Relaxed structures from a DFT study of these cases:
- an O vacancy with added H near the interface of amorphous HfO2 on amorphous SiO2
- an O vacancy near the interface of amorphous HfO2 on amorphous SiO2

They can include metastable forms and reference structures, such as a clean host or a free molecule. Learned potentials proposed many of the starting structures, and made any amorphous part.

A periodic cell (HHf40O149Si35, charge +2, net moment 1 μB), relaxed in r2SCAN:
225
Lattice="11 0 0 0 11 0 0 0 24.3671" pbc="T T T"
O 7.078 3.671 0.101
Si 8.02 2.339 0.184
Hf 8.024 7.3 0.206
Hf 3.295 10.805 0.157
O 1.265 3.2 0.546
O 0.704 8.781 0.472
O 7.04 1.212 0.881
Hf 4.272 7.648 0.868
O 1.604 0.322 1.137
O 9.344 2.748 1.064
Hf 10.611 4.589 1.136
O 6.197 8.001 1.227
O 8.993 8.663 1.447
Hf 10.816 10.414 1.393
O 8.74 5.757 1.464
Hf 7.27 10.06 1.517
O 3.951 0.914 1.799
O 3.367 9.275 1.85
O 9.001 0.108 2.042
Hf 2.179 2.079 2.119
O 0.663 5.834 2.275
O 4.159 3.379 2.526
O 3.46 6.713 2.458
Hf 5.643 1.956 2.682
O 0.173 1.34 2.895
O 7.384 2.984 2.947
O 5.807 10.797 2.904
O 0.226 9.109 2.975
Hf 9.253 1.867 3.131
O 9.835 4.091 3.222
Hf 7.924 4.938 3.22
Hf 1.652 7.612 3.231
O 1.495 3.425 3.438
O 7.538 9.16 3.357
Hf 9.348 8.303 3.46
Hf 3.721 10.433 3.48
O 6.01 5.502 3.62
Hf 4.043 5.1 3.664
O 2.538 0.971 3.919
Hf 0.399 4.969 4.344
O 8.359 6.667 4.309
O 8.186 0.61 4.403
O 10.937 7.091 4.418
O 2.779 8.745 4.461
O 5.385 1.692 4.621
O 2.214 5.964 4.579
Hf 6.659 10.153 4.877
Hf 1.149 1.962 5.048
O 10.034 2.322 5.184
O 4.668 10.199 5.217
O 3.917 3.893 5.314
O 7.676 4.418 5.426
O 9.332 9.092 5.358
O 6.17 8.205 5.468
O 4.515 6.304 5.562
O 0.318 0.157 5.737
Hf 6.584 6.252 5.671
O 1.312 3.875 5.841
O 10.207 5.285 6.043
Hf 9.23 0.322 6.109
Hf 4.149 8.383 6.135
Hf 4.503 2.224 6.344
Hf 9.885 7.293 6.253
O 2.48 1.651 6.627
Hf 9.098 3.616 6.589
Hf 2.798 5.164 6.581
O 7.32 10.652 6.723
O 8.082 6.786 7.056
O 0.517 8.034 7.149
O 8.425 1.826 7.186
Hf 0.846 10.076 7.297
O 2.803 9.73 7.358
O 4.93 0.585 7.541
O 3.214 7.028 7.467
O 5.974 2.91 7.597
O 9.826 10.333 7.82
O 3.477 3.708 7.938
O 5.116 8.784 7.899
O 0.044 3.051 8.031
O 1.304 5.51 8.03
O 5.868 5.788 8.09
Hf 6.808 1.002 8.248
Hf 1.878 2.272 8.505
O 8.834 4.255 8.506
O 0.937 0.487 8.738
Hf 1.729 7.412 8.806
Hf 4.045 10.361 8.94
Hf 7.828 6.056 8.958
Hf 5.161 4.033 9.239
Hf 10.867 4.647 9.233
O 9.841 6.527 9.217
Hf 4.945 7.393 9.321
O 3.378 1.308 9.509
O 0.475 8.957 9.589
O 6.134 10.482 9.615
O 8.479 1.147 9.694
O 3.228 8.507 9.678
O 6.979 7.639 9.799
Hf 10.138 10.857 9.78
O 3.823 5.817 9.924
O 6.017 2.231 10.061
O 6.914 4.657 10.213
O 1.448 3.562 10.292
O 1.106 6.276 10.495
Hf 8.023 2.946 10.599
O 9.107 9.311 10.682
O 9.895 3.734 10.924
Hf 10.436 7.696 10.862
O 4.041 3.671 11.025
Hf 7.089 9.382 10.976
O 10.892 0.934 11.219
O 5.165 8.351 11.294
O 3.911 10.607 11.265
Hf 4.239 1.693 11.385
Hf 2.647 5.102 11.438
O 8.945 6.666 11.825
Hf 0.345 2.666 11.904
Si 4.184 9.31 12.177
O 7.356 10.843 12.273
O 2.461 1.93 12.412
O 7.891 2.424 12.462
O 0.365 7.837 12.573
O 5.454 1.577 12.921
O 1.12 4.409 12.977
O 3.582 5.997 12.997
O 7.21 8.159 13.007
O 2.93 8.677 12.981
Si 7.011 1.198 13.07
Si 8.384 7.025 13.267
O 5.175 9.731 13.438
O 0.424 2.063 13.85
O 1.743 10.803 13.798
Si 1.883 1.39 13.857
O 7.731 5.783 14.071
Si 0.041 7.561 14.114
Si 6.177 8.719 14.155
O 9.726 4.106 14.335
O 9.431 7.755 14.274
Si 2.218 9.362 14.278
Si 0.332 4.532 14.435
Si 4.322 6.099 14.397
O 7.389 0.985 14.649
O 5.098 4.7 14.659
O 0.422 6.12 14.695
O 5.372 7.393 14.703
O 0.949 8.609 14.931
O 2.892 1.789 15.045
Si 8.464 4.776 15.111
O 7.041 9.429 15.337
O 3.276 9.47 15.518
O 3.359 6.281 15.743
O 0.904 3.912 15.831
O 7.271 3.901 15.822
Si 7.68 10.891 15.757
Si 5.657 3.985 15.999
O 9.241 10.936 16.229
O 5.063 2.524 16.297
O 9.163 5.575 16.336
H 5.394 7.669 16.398
Si 3.596 1.884 16.492
O 0.388 1.451 16.82
Si 2.743 10.166 16.905
Si 1.017 2.946 17.111
O 6.927 0.266 17.169
O 3.756 0.423 17.185
Si 3.983 6.121 17.212
O 5.031 4.894 17.256
O 5.122 7.45 17.339
Si 10.069 0.717 17.39
O 2.606 2.793 17.421
Si 8.871 5.79 17.888
O 7.42 6.479 18.015
O 2.87 9.078 18.084
O 9.206 1.871 18.171
O 0.231 3.492 18.442
O 6.846 8.974 18.447
O 3.042 6.468 18.456
O 9.987 6.758 18.497
Si 6.338 7.469 18.553
Si 6.824 10.548 18.561
O 10.39 10.626 18.573
O 8.754 4.405 18.685
Si 9.733 3.174 19.01
Si 2.58 7.913 19.142
O 5.752 0.243 19.541
O 1.059 7.834 19.582
O 8.07 10.799 19.819
Si 10.556 7.352 19.877
O 5.72 7.078 19.954
Si 9.743 10.286 20.009
O 9.694 8.703 20.245
O 3.498 8.311 20.411
O 9.611 2.944 20.62
Si 6.788 0.624 20.733
O 7.153 2.149 20.792
O 10.436 6.242 21.041
O 10.361 0.098 21.231
Si 4.665 7.485 21.157
Si 8.336 2.929 21.627
O 3.976 6.149 21.69
O 7.726 4.365 22.002
O 6.458 10.899 22.074
O 5.47 8.436 22.202
Si 0.188 0.366 22.642
O 0.817 1.879 22.578
Si 10.632 6.543 22.65
O 0.995 7.47 22.589
O 2.534 4.075 22.738
O 1.445 10.253 22.727
O 5.151 4.146 22.802
Si 3.821 5.076 22.917
O 8.533 2.079 22.998
Si 6.159 9.643 23.052
Si 6.643 4.614 23.215
O 9.366 7.369 23.153
Si 1.927 2.731 23.438
Si 1.486 8.729 23.456
O 10.768 5.265 23.646
O 6.695 6.149 23.614
O 3.111 1.671 23.767
O 3.097 8.723 23.757
O 7.526 9.284 23.809
O 10.284 0.076 23.912
O 3.811 5.962 24.256
O 5.239 10.194 24.261

A periodic cell (HHf40O149Si35, charge +1), relaxed in r2SCAN:
225
Lattice="11 0 0 0 11 0 0 0 24.3671" pbc="T T T"
Hf 3.312 10.797 0.147
Si 8.054 2.308 0.195
O 7.122 3.649 0.169
Hf 8.026 7.276 0.204
O 0.683 8.784 0.446
O 1.284 3.18 0.543
Hf 4.274 7.645 0.843
O 7.067 1.175 0.874
O 1.619 0.307 1.123
O 9.38 2.707 1.075
Hf 10.62 4.572 1.115
O 6.197 7.998 1.232
O 8.992 8.636 1.436
Hf 10.829 10.405 1.393
O 8.761 5.74 1.471
Hf 7.273 10.028 1.509
O 3.968 0.895 1.79
O 3.366 9.25 1.847
O 9.01 0.07 2.059
Hf 2.191 2.055 2.117
O 0.683 5.801 2.254
O 3.486 6.689 2.44
O 4.178 3.358 2.521
Hf 5.659 1.933 2.682
O 0.187 1.299 2.897
O 5.818 10.769 2.899
O 7.404 2.951 2.96
O 0.242 9.076 2.959
Hf 9.265 1.833 3.139
O 9.853 4.061 3.217
Hf 7.945 4.911 3.232
Hf 1.673 7.583 3.22
O 1.505 3.388 3.435
Hf 9.36 8.276 3.445
O 7.544 9.122 3.35
Hf 3.738 10.403 3.477
O 6.032 5.47 3.627
Hf 4.063 5.08 3.664
O 2.55 0.936 3.913
Hf 0.413 4.937 4.33
O 8.382 6.64 4.316
O 8.188 0.578 4.405
O 10.952 7.059 4.395
O 2.795 8.713 4.453
O 5.382 1.661 4.611
O 2.229 5.931 4.561
Hf 6.673 10.111 4.876
Hf 1.156 1.918 5.048
O 10.045 2.282 5.182
O 4.682 10.163 5.214
O 3.922 3.858 5.302
O 9.341 9.066 5.339
O 7.704 4.392 5.436
O 6.182 8.165 5.473
O 4.527 6.265 5.558
O 0.327 0.117 5.75
Hf 6.593 6.211 5.694
O 1.316 3.841 5.83
O 10.224 5.255 6.031
Hf 9.237 0.285 6.109
Hf 4.159 8.347 6.138
Hf 9.891 7.258 6.23
Hf 4.5 2.187 6.34
O 2.48 1.62 6.622
Hf 9.13 3.579 6.606
Hf 2.797 5.12 6.576
O 7.323 10.617 6.721
O 8.101 6.766 7.058
O 0.521 7.982 7.129
O 8.426 1.795 7.176
Hf 0.843 10.024 7.317
O 3.179 6.998 7.417
O 2.807 9.703 7.36
O 4.931 0.549 7.541
O 5.978 2.878 7.572
O 9.816 10.288 7.811
O 3.486 3.663 7.923
O 5.116 8.727 7.908
O 0.033 3.027 8.014
O 1.317 5.449 8.043
O 5.887 5.768 8.069
Hf 6.804 0.976 8.249
Hf 1.871 2.237 8.509
O 8.831 4.221 8.519
O 0.912 0.469 8.726
Hf 1.736 7.358 8.797
Hf 7.84 6.041 8.959
Hf 4.052 10.317 8.95
Hf 5.173 4 9.219
O 9.85 6.483 9.224
Hf 10.865 4.604 9.259
Hf 4.958 7.361 9.359
O 3.367 1.252 9.499
O 0.491 8.924 9.537
O 6.126 10.452 9.621
O 8.489 1.139 9.679
O 3.232 8.456 9.669
O 6.991 7.61 9.82
Hf 10.115 10.847 9.771
O 3.821 5.776 9.887
O 6.033 2.205 10.029
O 6.913 4.645 10.208
O 1.444 3.495 10.287
O 1.105 6.234 10.497
Hf 8.031 2.94 10.592
O 9.106 9.287 10.654
O 9.915 3.675 10.932
Hf 10.458 7.693 10.853
O 4.048 3.622 10.973
Hf 7.093 9.366 11.008
O 10.905 0.872 11.219
O 5.165 8.332 11.312
O 3.884 10.558 11.276
Hf 4.225 1.649 11.379
Hf 2.638 5.037 11.411
O 8.997 6.678 11.851
Hf 0.363 2.586 11.956
Si 4.201 9.292 12.231
O 7.412 10.89 12.207
O 2.48 1.934 12.422
O 7.888 2.454 12.46
O 0.408 7.939 12.526
O 5.464 1.567 12.884
O 3.563 5.917 12.927
Si 7.024 1.206 13.046
O 1.098 4.361 12.975
O 7.281 8.225 13.007
O 3.039 8.615 13.127
Si 8.445 7.086 13.287
O 5.255 9.777 13.413
Si 1.982 1.392 13.918
O 0.462 1.918 13.856
O 2.113 10.809 13.906
O 7.781 5.857 14.093
Si 0.11 7.66 14.076
Si 6.188 8.707 14.159
Si 4.324 6.096 14.318
O 9.499 7.847 14.258
O 9.739 4.134 14.351
Si 0.336 4.599 14.429
O 5.371 7.353 14.485
Si 2.413 9.341 14.476
O 7.388 0.975 14.617
O 5.091 4.699 14.627
O 0.446 6.186 14.605
O 1.019 8.661 14.928
O 2.936 1.991 15.06
Si 8.477 4.821 15.127
O 7.034 9.426 15.353
O 3.329 6.312 15.635
O 0.919 3.995 15.819
O 7.264 3.97 15.826
O 3.411 9.332 15.759
Si 7.656 10.9 15.754
Si 5.645 4.067 16.009
O 9.205 10.961 16.248
O 5.052 2.636 16.403
O 9.184 5.611 16.352
Si 3.595 1.932 16.545
O 0.275 1.589 16.766
H 4.613 8.42 16.889
O 6.883 0.346 17.135
Si 0.981 3.022 17.107
Si 3.94 6.238 17.114
Si 2.579 10.274 17.053
O 3.815 0.466 17.155
O 5.037 5.06 17.215
O 5.044 7.587 17.247
Si 10.033 0.784 17.384
O 2.55 2.817 17.464
Si 8.802 5.868 17.88
O 7.349 6.577 17.92
O 9.143 1.935 18.169
O 3.108 9.211 18.275
O 0.161 3.59 18.42
O 2.972 6.562 18.351
O 6.766 9.069 18.41
O 9.897 6.847 18.502
Si 6.255 7.565 18.455
Si 6.741 10.64 18.525
O 10.345 10.719 18.591
O 8.673 4.489 18.695
Si 9.666 3.251 18.985
Si 2.58 7.986 19.146
O 5.699 0.33 19.538
O 1.02 7.936 19.493
Si 10.539 7.431 19.849
O 8.012 10.844 19.804
O 5.681 7.157 19.877
Si 9.69 10.349 20.004
O 9.673 8.768 20.265
O 9.554 3.011 20.603
O 3.372 8.164 20.553
Si 6.752 0.636 20.735
O 7.106 2.16 20.854
O 10.452 6.293 21.002
Si 4.665 7.423 21.141
O 10.272 0.157 21.253
Si 8.309 2.949 21.639
O 4.142 6.003 21.652
O 6.426 10.852 22.048
O 7.68 4.37 22.055
O 5.46 8.371 22.214
Si 0.146 0.371 22.635
O 0.8 1.876 22.578
Si 10.636 6.528 22.621
O 1 7.448 22.596
O 2.533 4.051 22.723
O 1.381 10.238 22.677
Si 3.832 5.032 22.924
O 8.553 2.093 23.002
O 5.133 4.054 22.965
Si 6.154 9.597 23.033
O 9.352 7.322 23.141
Si 6.625 4.576 23.297
Si 1.927 2.71 23.425
Si 1.466 8.736 23.43
O 10.769 5.24 23.616
O 3.112 1.642 23.735
O 6.65 6.111 23.701
O 3.077 8.753 23.746
O 7.526 9.251 23.791
O 10.272 0.091 23.932
O 3.75 5.993 24.208
O 5.247 10.155 24.255

A periodic cell (HHf40O149Si35, charge +1), relaxed in r2SCAN:
225
Lattice="11 0 0 0 11 0 0 0 24.3671" pbc="T T T"
O 7.029 3.696 0.093
Hf 8.021 7.353 0.148
Si 7.972 2.364 0.174
Hf 3.312 10.801 0.182
O 0.764 8.768 0.542
O 1.205 3.268 0.567
O 6.999 1.252 0.909
Hf 4.303 7.636 0.879
O 9.301 2.785 1.046
Hf 10.586 4.619 1.135
O 1.639 0.294 1.225
O 6.224 8.029 1.194
O 9.009 8.708 1.391
Hf 10.819 10.438 1.41
O 8.714 5.827 1.475
Hf 7.25 10.086 1.468
O 3.982 0.908 1.835
O 3.431 9.297 1.846
O 8.982 0.139 1.991
Hf 2.223 2.107 2.071
O 0.656 5.853 2.268
O 4.149 3.388 2.513
O 3.452 6.719 2.46
Hf 5.644 1.962 2.683
O 0.144 1.352 2.878
O 5.825 10.798 2.912
O 7.371 3.013 2.961
O 0.197 9.126 2.989
Hf 9.229 1.88 3.102
O 9.817 4.114 3.205
Hf 7.905 4.968 3.211
Hf 1.629 7.625 3.214
O 7.525 9.132 3.294
O 1.493 3.432 3.416
Hf 9.324 8.281 3.399
Hf 3.727 10.455 3.482
O 5.989 5.505 3.628
Hf 4.021 5.101 3.668
O 2.535 0.997 3.901
Hf 0.389 4.973 4.324
O 8.354 6.663 4.327
O 8.171 0.599 4.366
O 10.921 7.093 4.387
O 2.758 8.757 4.447
O 5.352 1.691 4.615
O 2.196 5.97 4.574
Hf 6.671 10.102 4.843
Hf 1.128 1.961 5.003
O 10.012 2.319 5.158
O 4.682 10.176 5.208
O 3.888 3.883 5.31
O 9.28 9.094 5.296
O 7.662 4.418 5.439
O 6.159 8.169 5.448
O 4.491 6.284 5.565
O 0.296 0.147 5.687
Hf 6.557 6.219 5.706
O 1.283 3.87 5.825
O 10.193 5.292 6.023
Hf 9.21 0.322 6.071
Hf 4.132 8.363 6.119
Hf 9.845 7.3 6.199
Hf 4.467 2.202 6.332
O 2.443 1.633 6.606
Hf 9.103 3.606 6.574
Hf 2.762 5.145 6.58
O 7.305 10.638 6.694
O 8.078 6.795 7.063
O 0.472 8.022 7.124
O 8.399 1.819 7.153
Hf 0.833 10.065 7.24
O 2.786 9.704 7.349
O 3.15 7.02 7.423
O 4.9 0.557 7.529
O 5.943 2.883 7.578
O 9.809 10.296 7.763
O 3.445 3.678 7.928
O 5.096 8.728 7.886
O 0.019 3.041 8.011
O 1.275 5.493 8.052
O 5.859 5.771 8.052
Hf 6.785 0.97 8.22
Hf 1.846 2.24 8.493
O 8.82 4.239 8.489
O 0.894 0.463 8.685
Hf 1.697 7.406 8.786
Hf 7.823 6.035 8.944
Hf 4.036 10.326 8.934
Hf 5.142 4.004 9.218
Hf 10.837 4.617 9.247
O 9.807 6.483 9.31
Hf 4.935 7.363 9.338
O 3.337 1.255 9.5
O 8.456 1.114 9.648
O 0.458 8.94 9.572
O 6.112 10.434 9.584
O 3.217 8.469 9.668
Hf 10.107 10.805 9.73
O 6.964 7.587 9.825
O 3.824 5.771 9.894
O 5.989 2.193 10.038
O 6.896 4.627 10.185
O 1.414 3.522 10.281
O 1.111 6.286 10.522
Hf 7.999 2.91 10.57
O 9.094 9.261 10.656
O 9.871 3.675 10.907
Hf 10.476 7.693 10.923
O 4.017 3.625 10.992
Hf 7.087 9.356 10.979
O 10.871 0.879 11.157
O 5.159 8.321 11.315
O 3.905 10.569 11.27
Hf 4.224 1.656 11.37
Hf 2.618 5.053 11.409
Hf 0.311 2.591 11.904
O 9.09 6.657 11.988
Si 4.223 9.308 12.218
O 7.361 10.895 12.153
O 2.422 1.865 12.375
O 7.859 2.444 12.441
O 0.416 8.044 12.61
O 5.439 1.561 12.908
O 3.512 5.936 12.943
Si 7.005 1.191 13.035
O 1.066 4.342 12.969
O 7.327 8.235 13.001
O 3.009 8.705 13.108
Si 8.488 7.121 13.383
O 5.265 9.762 13.417
O 0.371 1.893 13.801
Si 1.905 1.44 13.881
Si 0.142 7.687 14.149
Si 6.204 8.673 14.14
O 7.766 5.944 14.222
O 2.09 10.881 14.153
O 9.674 4.185 14.263
Si 4.322 6.079 14.313
Si 0.273 4.603 14.399
O 5.38 7.323 14.421
O 9.537 7.889 14.368
Si 2.434 9.368 14.478
O 7.435 0.911 14.575
O 5.066 4.658 14.589
O 0.465 6.186 14.609
O 2.825 2.207 14.956
O 1.112 8.637 15.046
Si 8.447 4.802 15.147
O 7.04 9.364 15.343
O 3.405 6.343 15.661
O 3.569 9.331 15.672
O 0.737 3.934 15.802
O 7.235 3.89 15.768
Si 7.595 10.863 15.764
Si 5.622 4.018 15.969
O 9.112 10.927 16.349
Si 3.421 2.099 16.443
O 4.955 2.593 16.359
O 9.2 5.46 16.418
O 0.264 1.488 16.862
O 6.637 0.289 16.997
O 3.295 0.58 17.006
Si 0.852 3.01 17.114
Si 4.083 6.281 17.125
Si 3.812 10.065 17.084
O 5.072 4.996 17.183
O 2.45 2.946 17.429
Si 9.951 0.737 17.476
O 5.051 7.543 17.502
Si 8.843 5.813 17.939
O 7.479 6.649 17.961
H 1.681 9.679 18.046
O 2.564 9.262 18.085
Si 5.877 10.408 18.107
O 9.073 1.899 18.21
O 2.915 6.505 18.256
O 0.069 3.564 18.435
O 10.045 6.705 18.525
Si 6.316 7.55 18.541
O 6.741 9.103 18.535
O 10.413 10.669 18.632
O 8.62 4.46 18.788
Si 9.596 3.202 19.045
Si 2.582 7.832 19.111
O 5.734 0.313 19.432
O 1.099 7.839 19.628
Si 10.574 7.342 19.897
O 5.899 7.045 20.024
Si 9.785 10.299 20.106
O 3.663 8.304 20.194
O 8.271 10.833 20.214
O 9.764 8.69 20.266
Si 6.86 0.531 20.579
O 9.56 2.904 20.645
O 7.077 2.108 20.764
O 10.502 6.232 21.066
Si 4.76 7.476 21.104
O 10.721 10.988 21.222
Si 8.245 2.853 21.606
O 3.929 6.215 21.654
O 6.272 10.899 21.929
O 7.715 4.325 21.99
O 5.421 8.432 22.231
O 0.913 1.907 22.596
O 1.011 7.548 22.597
Si 0.336 0.377 22.664
O 2.532 4.126 22.75
O 5.145 4.196 22.734
Si 10.658 6.596 22.656
Si 3.825 5.127 22.88
O 1.645 10.319 22.901
O 8.459 2.037 23.005
Si 6.131 9.704 22.979
O 9.385 7.429 23.121
Si 6.638 4.627 23.178
Si 1.935 2.809 23.494
Si 1.551 8.732 23.53
O 6.724 6.164 23.572
O 10.785 5.34 23.674
O 7.504 9.341 23.749
O 3.155 8.675 23.807
O 10.385 0.08 23.9
O 3.094 1.798 24.009
O 3.849 5.969 24.244
O 5.256 10.256 24.241

A periodic cell (HHf40O149Si35, charge +1), relaxed in r2SCAN:
225
Lattice="11 0 0 0 11 0 0 0 24.3671" pbc="T T T"
O 7.03 3.662 0.08
Si 7.982 2.34 0.174
Hf 8.006 7.324 0.155
Hf 3.299 10.808 0.161
O 1.218 3.247 0.559
O 0.76 8.782 0.56
O 7.01 1.226 0.903
Hf 4.277 7.641 0.861
O 9.304 2.763 1.053
Hf 10.579 4.598 1.14
O 1.634 0.318 1.2
O 6.202 8.008 1.18
O 8.988 8.679 1.404
Hf 10.824 10.452 1.439
O 8.702 5.799 1.474
Hf 7.25 10.071 1.478
O 3.973 0.914 1.814
O 3.412 9.296 1.839
O 8.976 0.116 2.025
Hf 2.218 2.111 2.083
O 0.644 5.843 2.267
O 3.441 6.715 2.447
O 4.135 3.385 2.512
Hf 5.635 1.957 2.68
O 0.134 1.329 2.882
O 5.812 10.797 2.909
O 7.363 3.004 2.954
O 0.189 9.126 3.003
Hf 9.218 1.871 3.116
O 9.808 4.102 3.212
Hf 7.898 4.96 3.22
Hf 1.62 7.621 3.21
O 7.505 9.123 3.306
O 1.471 3.423 3.417
Hf 9.313 8.283 3.409
Hf 3.72 10.448 3.474
O 5.984 5.502 3.63
Hf 4.016 5.106 3.665
O 2.527 0.99 3.897
Hf 0.379 4.97 4.327
O 8.347 6.661 4.327
O 8.154 0.6 4.379
O 10.912 7.089 4.387
O 2.757 8.75 4.439
O 5.341 1.694 4.61
O 2.188 5.967 4.567
Hf 6.658 10.104 4.852
Hf 1.122 1.953 5.012
O 10.007 2.312 5.162
O 4.669 10.178 5.206
O 3.879 3.884 5.303
O 9.272 9.095 5.306
O 7.658 4.416 5.441
O 6.149 8.169 5.457
O 4.482 6.285 5.56
O 0.291 0.144 5.704
Hf 6.55 6.219 5.712
O 1.277 3.867 5.823
O 10.187 5.29 6.027
Hf 9.203 0.315 6.08
Hf 4.123 8.365 6.12
Hf 9.844 7.299 6.204
Hf 4.462 2.209 6.333
O 2.439 1.638 6.608
Hf 9.099 3.604 6.583
Hf 2.756 5.148 6.575
O 7.295 10.638 6.701
O 8.073 6.798 7.061
O 0.47 8.021 7.124
O 8.393 1.818 7.156
Hf 0.822 10.063 7.264
O 3.146 7.022 7.422
O 2.777 9.711 7.352
O 4.896 0.565 7.528
O 5.938 2.892 7.575
O 9.795 10.3 7.776
O 3.442 3.686 7.923
O 5.089 8.738 7.887
O 0.009 3.049 8.007
O 1.272 5.495 8.047
O 5.857 5.78 8.046
Hf 6.778 0.979 8.224
Hf 1.839 2.25 8.494
O 8.81 4.243 8.494
O 0.882 0.478 8.696
Hf 1.698 7.407 8.788
Hf 7.819 6.047 8.946
Hf 4.032 10.334 8.934
Hf 5.136 4.015 9.217
Hf 10.833 4.626 9.245
O 9.807 6.492 9.296
Hf 4.934 7.373 9.339
O 3.332 1.266 9.493
O 0.458 8.948 9.561
O 6.11 10.446 9.588
O 8.452 1.134 9.653
O 3.214 8.475 9.668
Hf 10.094 10.826 9.74
O 6.965 7.604 9.82
O 3.821 5.782 9.893
O 5.985 2.208 10.034
O 6.886 4.644 10.187
O 1.409 3.53 10.275
O 1.106 6.288 10.517
Hf 7.992 2.931 10.572
O 9.09 9.274 10.656
O 9.867 3.69 10.908
Hf 10.469 7.704 10.913
O 4.012 3.637 10.99
Hf 7.083 9.37 10.987
O 10.861 0.889 11.173
O 5.158 8.329 11.308
O 3.903 10.578 11.258
Hf 4.213 1.666 11.366
Hf 2.616 5.065 11.418
Hf 0.308 2.605 11.904
O 9.074 6.672 11.971
Si 4.219 9.317 12.209
O 7.375 10.915 12.154
O 2.415 1.88 12.367
O 7.851 2.467 12.444
O 0.411 8.04 12.595
O 5.433 1.57 12.898
Si 7.001 1.208 13.031
O 1.075 4.357 12.959
O 3.512 5.942 12.957
O 7.331 8.257 13.007
O 3.007 8.716 13.094
Si 8.486 7.132 13.375
O 5.274 9.778 13.396
O 0.373 1.925 13.804
Si 1.902 1.449 13.876
Si 0.147 7.694 14.139
Si 6.201 8.695 14.139
O 2.057 10.886 14.114
O 7.769 5.951 14.211
O 9.684 4.197 14.255
Si 4.333 6.092 14.323
Si 0.285 4.612 14.394
O 5.388 7.34 14.412
O 9.54 7.891 14.359
Si 2.431 9.383 14.468
O 7.414 0.936 14.58
O 5.081 4.672 14.591
O 0.473 6.194 14.601
O 2.838 2.2 14.946
O 1.112 8.645 15.024
Si 8.457 4.812 15.135
O 7.031 9.389 15.35
O 3.579 9.377 15.633
O 3.445 6.359 15.688
O 0.746 3.947 15.798
O 7.256 3.889 15.756
Si 7.589 10.888 15.764
Si 5.644 4.024 15.964
Si 3.436 2.096 16.435
O 4.968 2.605 16.351
O 9.202 5.487 16.403
O 9.103 10.956 16.352
O 0.265 1.508 16.856
O 6.648 0.297 17.024
O 3.322 0.596 17.017
Si 0.873 3.021 17.108
Si 4.135 6.298 17.146
Si 3.662 10.022 17.115
O 5.136 5.011 17.189
O 2.47 2.963 17.412
Si 9.962 0.757 17.475
O 5.187 7.532 17.476
Si 8.956 5.821 17.945
Si 5.73 10.475 18.042
O 7.652 6.755 18.066
O 2.638 9.202 18.056
O 9.087 1.917 18.227
O 3.033 6.528 18.31
O 0.099 3.574 18.435
O 10.214 6.643 18.501
Si 6.358 7.475 18.576
O 6.745 9.129 18.57
O 10.369 10.694 18.644
O 8.66 4.477 18.784
Si 9.632 3.216 19.051
Si 2.646 7.934 19.066
H 7.455 9.505 19.202
O 5.699 0.281 19.441
O 1.216 7.773 19.731
Si 10.697 7.294 19.89
O 5.947 7.045 20.063
Si 9.786 10.242 20.084
O 8.151 10.563 20.093
O 3.729 8.341 20.211
O 9.826 8.636 20.208
Si 6.845 0.472 20.569
O 7.203 2.011 20.71
O 9.604 2.938 20.656
O 10.507 6.203 21.069
Si 4.755 7.473 21.118
O 10.533 0.012 21.272
Si 8.286 2.832 21.603
O 3.945 6.192 21.642
O 6.286 10.873 21.936
O 7.662 4.271 21.957
O 5.441 8.401 22.263
O 0.856 1.894 22.598
O 0.988 7.512 22.64
Si 0.261 0.371 22.682
O 2.506 4.116 22.735
Si 10.636 6.566 22.659
O 5.115 4.167 22.757
Si 3.802 5.115 22.872
O 1.556 10.297 22.861
O 8.483 2.023 23.004
Si 6.13 9.683 23.002
O 9.36 7.404 23.115
Si 6.618 4.59 23.172
Si 1.917 2.786 23.468
Si 1.516 8.731 23.529
O 6.726 6.125 23.565
O 10.746 5.304 23.675
O 3.128 8.701 23.785
O 7.508 9.333 23.764
O 10.34 0.083 23.941
O 3.094 1.762 23.914
O 3.816 5.976 24.226
O 5.247 10.249 24.245
